{"formula": "cubic GaNiPdTi", "sg": "F-43m, no. 216", "xc": "r2SCAN", "unit-cell edge length a [Å]": 6.042}
{"formula": "orthorhombic Zn2Fe", "sg": "Cmcm, no. 63", "case": "(110) face, 10.2-Å-thick slab", "xc": "PBEsol", "average nearest-neighbor distance [Å]": 2.454, "film thickness t from the outermost nuclear positions [Å]": 9.488, "shortest interatomic distance [Å]": 2.390}
{"formula": "tetragonal GaMoO4", "sg": "I41md, no. 109", "case": "neutral H_i center, 36-atom host supercell, chemical potentials taken from the elemental phases", "xc": "r2SCAN", "ΔE_f [eV]": -0.1}
{"formula": "orthorhombic FeSr2BaO5", "sg": "Immm, no. 71", "case": "(010) face, 5.8-Å-thick slab", "xc": "HSE06", "remark": "doubtful: it includes the strain energy of another functional's geometry", "surface energy per unit area [J m-2]": 1.0}